We ran DFT-r2SCAN on cubic Sc6Ru7Ga16 in Fm-3m, cubic and found that its unscreened Drude plasma energy is 2.62 eV, its lowest plasmon energy is 16.87 eV, its localised surface plasmon Q factor (−ε_1/ε_2) for 633 nm light is 0.06, its solar energy absorption of an opaque layer is 44 %, its fraction of daylight transmitted by a 10-nm-thick film is 31 % and its average imaginary part of the interband relative permittivity (800–2500 nm) is 44.
When MnPt6Sb in P4/mmm is calculated with DFT-r2SCAN, the bulk modulus K is 218 GPa.
We ran DFT-r2SCAN on NdRhZn in Pnma and found that its neodymium 5d density of states at the Fermi energy per eV per neodymium atom is 0.63, its rhodium 4d density of states at the Fermi energy per eV per rhodium atom is 0.30 and its zinc 3d density of states at the Fermi energy per eV per zinc atom is 0.008.
We ran DFT-r2SCAN on ScMgIn in P3m1 and found that its unscreened Drude plasma energy is 3.22 eV, its lowest plasmon energy is 12.32 eV, its solar energy absorption of an opaque layer is 42 %, its fraction of daylight transmitted by a 10-nm-thick film is 21 %, its width of the energy range where the principal components of Re ε differ in sign is 0.00 eV and its average imaginary part of the interband relative permittivity (800–2500 nm) is 39.